formula, system, functional, remark, result
"initially bare TiN(100), then modified (added F: 16.8 per nm²)", "recoil ejection of F from the surface, kick along the outward normal to the F atom, which has 1 F-Ti bond to the surface and is outermost, 0.71 nm² cell at 0 K", r2SCAN+rVV10 on r2SCAN geometries, not checked against measurements, ΔE for removal of neutral F to infinity (all atoms frozen) 5.65 eV
"Si0.5Ge0.5(100)-(2×1), with one H on each dimer atom, then modified (H replaced by F: 1.6 per nm²)", "recoil ejection of F from the surface, outermost F coordinated to 1 Si of the surface, kicked straight out along the normal, lateral cell area 1.22 nm², 0 K", RPBE on r2SCAN geometries, not checked against measurements, ΔE for removal of neutral F to infinity (all atoms frozen) 5.61 eV
alpha-cristobalite SiO2 (101) (fluorine coverage: 4.9 atoms/nm²), "recoil ejection of SiF from the surface, surface-normal impulse toward the vacuum on all of SiF, linked to the slab by 3 Si–O bonds, its Si located 1.45 Å below the uppermost atom, 1.63 nm² cell at 0 K", PBEsol on r2SCAN geometries, not checked against measurements, energy required to fully detach neutral SiF without re-optimisation of either fragment 16.26 eV
Si(100)-(2×1):H surface (initially one H per dimer atom) with HCl added at a coverage of 3.4 nm⁻², "recoil ejection of SiCl3 from the surface, COM kick to SiCl3 along the outward normal, 1 Si-Si bond to slab, group's Si at depth 1.19 Å from topmost atom, A_cell = 1.18 nm², T = 0 K", PBEsol on r2SCAN geometries, the same calculation in r2SCAN missed its lab check on differences between elements' cohesive energies, energy required to fully detach neutral SiCl3 without re-optimisation of either fragment 3.01 eV
clean (100) surface of copper, "recoil ejection of Cu from the surface, kick along the outward normal to the Cu atom, which has 8 Cu-Cu bonds to the surface and is outermost, 1.01 nm² cell at 0 K", r2SCAN+rVV10 on r2SCAN geometries, the same calculation in r2SCAN missed its lab check on differences between elements' cohesive energies, ΔE for removal of neutral Cu to infinity (all atoms frozen) 4.80 eV
H-covered Ge(111) with one H adsorbed on each first-layer Ge atom, "recoil ejection of GeH from the surface, surface-normal impulse toward the vacuum on all of GeH, linked to the slab by 3 Ge–Ge bonds, its Ge located 1.55 Å below the uppermost atom, 1.25 nm² cell at 0 K", HSE06 on r2SCAN geometries, the same calculation in r2SCAN missed its lab check on differences between elements' cohesive energies, energy required to fully detach neutral GeH without re-optimisation of either fragment 5.77 eV
initially adsorbate-free Ru(0001) slab with Cl added at an areal density of 11.9 nm⁻², "recoil ejection of Cl from the surface, outermost Cl coordinated to 1 Ru of the surface, kicked straight out along the normal, lateral cell area 0.76 nm², 0 K", r²SCAN, this method missed its lab check on differences between elements' cohesive energies, ΔE for removal of neutral Cl to infinity (all atoms frozen) 2.85 eV
rearranged form of bare β-Si3N4(0001), "recoil ejection of N from the surface, primary knock-on atom N, 0.46 Å deeper than the outermost atom, 3 N–Si bonds to the slab, directed along the normal toward vacuum, 1.50 nm² cell, 0 K", r²SCAN, not checked against measurements, ΔE for removal of neutral N to infinity (all atoms frozen) 9.33 eV
initially adsorbate-free W(110) slab with F added at an areal density of 10.6 nm⁻², "recoil ejection of F from the surface, primary knock-on atom F in the topmost position, 2 F–W bonds to the slab, directed along the normal toward vacuum, 0.85 nm² cell, 0 K", r2SCAN+rVV10 on r2SCAN geometries, the same calculation in r2SCAN missed its lab check on differences between elements' cohesive energies, ΔE for removal of neutral F to infinity (all atoms frozen) 5.40 eV
"monolayer of MoS2, then modified (added O: 0.7 per nm²)", "recoil ejection of O from the surface, kick along the outward normal to the O atom, which has 1 O-S bond to the surface and is outermost, 1.40 nm² cell at 0 K", PBEsol on r2SCAN geometries, not checked against measurements, ΔE for removal of neutral O to infinity (all atoms frozen) 4.05 eV
"aminated monoclinic HfO2(001), with 3.8 bridging NH2 and 3.8 bridging OH per nm²", "recoil ejection of OH from the surface, surface-normal impulse toward the vacuum on all of OH, linked to the slab by 2 O–Hf bonds, its O located 1.69 Å below the uppermost atom, 1.06 nm² cell at 0 K", r²SCAN, not checked against measurements, energy required to fully detach neutral OH without re-optimisation of either fragment 6.69 eV
monolayer of WS2, "recoil ejection of S from the surface, kick along the outward normal to the S atom, which has 3 S-W bonds to the surface and is outermost, 1.39 nm² cell at 0 K", r²SCAN, not checked against measurements, ΔE for removal of neutral S to infinity (all atoms frozen) 6.27 eV